Computed values

rev-vdW-DF2 gives solid Zn2(S2CNEt2)2(Et)2 (molecular crystal, space group P21/c, 2 formula units per primitive cell) a mean Zn-S bond length of 2.472 Å, a mean Zn-C bond length of 1.977 Å, a shortest intermolecular H-H contact of 2.11 Å, a shortest intermolecular S-H contact of 2.87 Å, a shortest intermolecular C-H contact of 2.84 Å and a shortest intermolecular Zn-C contact of 4.21 Å.